Li4CrO5 (C2/c, monoclinic) by r²SCAN+rVV10 -> formation energy per atom -2.10 eV/atom
BaGa2As2O7 (R32, rhombohedral) by HSE -> cell volume per atom 17.4 Å^3/atom
W2Al (110) surface (P4_2/mnm, tetragonal) by r²SCAN -> surface energy γ 2.69 J m-2
Mg15BeGe8Si8N32 (P1, triclinic) by r²SCANh -> formation energy per atom -1.00 eV/atom
Ba3Si2As4 (C2/c, monoclinic) by HSE -> calculated band gap 1.36 eV
NaCu15P16N32 (I-4, tetragonal) by r²SCANh -> formation energy per atom -0.34 eV/atom
Y2Co (C2/m) by r²SCAN -> net magnetization 0.00 μB/atom
K4Sn2Si3O12 (R-3c, rhombohedral) by PBE0 -> formation energy per atom -2.28 eV/atom
CaMnSnO4 (Imma, orthorhombic) by r²SCAN+U -> mass density 4.81 g/cm^3, energy relative to the most stable decomposition products 52 meV per atom
Y2Fe2Ni15 (R-3m, rhombohedral) by r²SCAN -> cell volume per atom 12.4 Å^3/atom
Zr5Sb3Se (P6_3/mcm, hexagonal) by r²SCAN -> cell volume per atom 21.5 Å^3/atom
NaLuTe2 (R-3m) by HSE -> calculated band gap 1.96 eV
BaMn2O4 (Pbcm, orthorhombic) by r²SCAN -> B_0 79 GPa
AlSiCN (10-10) surface (P3m1, trigonal) by GGA-PBEsol (remark: may be polar) -> surface energy γ 2.68 J m-2
Sc5WRu6 (Cmmm, orthorhombic) by the RPA on the volume (on r²SCAN's orbitals) -> RPA atomic volume 16.00 Å^3/atom
LaNiP (P63/mmc), neutral Ni vacancy, Ni-rich by r²SCAN -> E_f 0.68 eV
zinc blende AgI by r²SCAN+rVV10 -> electron band mass 0.21 m₀ [observed: AgI (phase not stated): electron mass = 0.53 m_e (weighted average over directions)]
ordered InSb0.75As0.25 (P-43m, cubic) by HSE06+D3 -> net magnetization 0.00 μB/atom
Fe2CoSn (F-43m, cubic), Si interstitial (Si(i)) by r²SCAN -> volume change on inserting one Si atom 23.9 Å³, difference in total cell magnetic moment (with minus without one interstitial Si atom) 1.26 μ_B
Tb3Cu4Ge4 (Immm, orthorhombic) by r²SCAN (remark: 4f moments left out) -> net magnetization 0.00 μB/atom
Y2AgAl3 (Cm) by r²SCAN -> net magnetization 0.09 μB/atom
Ag2Ga2Se3S (C2), Pd on Ga's site by r²SCAN, against HSE06's band edges -> donor depth below E_c 1.37 eV, acceptor ionisation energy (E_A − E_V) 0.94 eV, trap depth of the deepest defect level, relative to the nearest band edge 0.70 eV, defect PL peak position 0.64 eV, classical carrier capture barrier ΔE_b 0.34 eV
NiIr16Si15 (Cm, monoclinic) by r²SCAN -> mass density 13.29 g/cm^3, energy relative to the most stable decomposition products 53 meV per atom, crystal binding energy relative to isolated atoms 6.55 eV/atom, density of states at the Fermi energy 0.29 per eV per atom
Hg7Cd8RuSe8S8 (P1, triclinic) by r²SCAN+rVV10 -> G 14 GPa, Young's modulus (Y) 38 GPa